Calculated properties

Calculations on amorphous Si0.8Mg0.2O1.8 on InGaP2 with r2SCAN with hybrid band edges (remark: a learned potential made the glass; this method failed its lab check) yield a conduction band offset E<sub>c</sub>(Si<sub>0.8</sub>Mg<sub>0.2</sub>O<sub>1.8</sub>) − E<sub>c</sub>(InGaP<sub>2</sub>) of 3.381 eV and a valence band offset E<sub>v</sub>(InGaP<sub>2</sub>) − E<sub>v</sub>(Si<sub>0.8</sub>Mg<sub>0.2</sub>O<sub>1.8</sub>) of 3.585 eV.
Calculations on rhombohedral Bi<sub>3</sub>Se<sub>4</sub>(0001) on a rhombohedral MoS<sub>2</sub>(0001) substrate with r2SCAN+rVV10 (remark: this method failed a lab check: work of separation) yield an ideal work of separation of 0.27 J m-2.
Calculations on tetragonal Cu<sub>2</sub>CdGeTe<sub>4</sub>(103) on an orthorhombic Cu<sub>2</sub>MgSiS<sub>4</sub>(010) substrate with r2SCAN+rVV10 yield an ideal work of separation of 0.28 J m-2, a minimum distance across the interface d<sub>min</sub> of 2.27 Å and an interfacial dipole energy of 0.14 eV.
Calculations on trigonal SrMg<sub>2</sub>Bi<sub>2</sub>(10-11) on a trigonal Sm<sub>2</sub>O<sub>2</sub>Se(01-11) substrate with r2SCAN+rVV10 with HSE06 band edges (remark: 4f levels left out) yield a valence band offset E<sub>v</sub>(SrMg<sub>2</sub>Bi<sub>2</sub>) − E<sub>v</sub>(Sm<sub>2</sub>O<sub>2</sub>Se) of 1.92 eV and a conduction band offset E<sub>c</sub>(SrMg<sub>2</sub>Bi<sub>2</sub>) − E<sub>c</sub>(Sm<sub>2</sub>O<sub>2</sub>Se) of -0.48 eV.
With r2SCAN+rVV10, we obtain for Pm-3m YPt3(111) on R-3m PdCoO2(0001) an ideal work of separation of 4.40 J m-2, a minimum distance across the interface d<sub>min</sub> of 2.77 Å and a junction contact potential of -0.22 eV.
With HSE06 with spin–orbit coupling, we obtain for the InP<sub>0.875</sub>As<sub>0.125</sub>–Ga<sub>0.5</sub>In<sub>0.5</sub>As heterointerface, pseudomorphic on InP(001) a conduction band offset E<sub>c</sub>(Ga0.5In0.5As) − E<sub>c</sub>(InP0.875As0.125) of -0.233 eV, a valence band offset E<sub>v</sub>(InP0.875As0.125) − E<sub>v</sub>(Ga0.5In0.5As) of -0.350 eV, a calculated E<sub>g</sub>(InP0.875As0.125) of 1.234 eV and a calculated E<sub>g</sub>(Ga0.5In0.5As) of 0.652 eV.
Calculations on tetragonal Mo<sub>2</sub>N(100) on a hexagonal Li<sub>3</sub>P(10-10) substrate with r2SCAN+rVV10 yield a minimum distance across the interface d<sub>min</sub> of 1.84 Å and an interfacial dipole energy of 2.34 eV.
Calculations on orthorhombic CaZrO<sub>3</sub>(100) on a cubic Ir(100) substrate with r2SCAN+rVV10 (remark: an idealized interface; this method failed its lab check) yield a relaxed-ion inverse interface capacitance of 0.0 m²/F and a ΔEOT in the static (relaxed-ion) limit of 0.0 Å.